Simulation summary

crystal & system & functional & remark & isotropic ¹⁷O hyperfine coupling a [MHz] & axial ¹⁷O hyperfine coupling b (A∥ = a + 2b) [MHz] & quadrupole coupling eQVzz/h of ¹⁷O [MHz] & field-gradient asymmetry η & net spin on the atom (in its Voronoi cell) [electrons] & net s spin on the atom (in its PAW sphere) [electrons] \\
\hline
corundum (Al$_{2}$O$_{3}$) & (Mg$_{Al}$–Si$_{Al}$) defect complex, charge -1, spin 1/2, about C1 symmetry, nucleus: O with 3 Al at 1.79 to 1.92 Å, 2.32 Å from the atom with the most spin & HSE06 hybrid DFT & this charge is never the stable one & -91.1 & -11.2 & 2.37 & 0.65 & 0.081 & 0.010 \\